DFT results

Q: What does rev-vdW-DF2 give for rhombohedral C₄Si₄SnTa (space group R3m)?
A: The density of states within about 0.2 eV of the Fermi level is 0.346 states/eV per atom.